## GeO2 with the ATS framework at 270 K and 2 bar
PBE-D3(BJ) results
energy above the quartz form: 13.8 kJ/mol per T

## ATO-type SiO2 at 340 K and 2 bar
PBE-D3(BJ) results
energy above the quartz form: 8.5 kJ/mol per T

## AlPO4 with the CAN topology at 325 K and 3 bar
PBE-D3(BJ) results
energy above the quartz form: 10.4 kJ/mol per T

## AlAsO4 with the ATS framework at 310 K and 6 bar
PBE-D3(BJ) results
energy above the quartz form: 12.4 kJ/mol per T

## GaPO4 with the CAN topology at 365 K and 2 bar
PBE-D3(BJ) results
energy above the quartz form: 10.3 kJ/mol per T

## CAN-type BPO4 at 300 K and 2.5 bar
PBE-D3(BJ) results
energy above the quartz form: 1.44 kJ/mol per T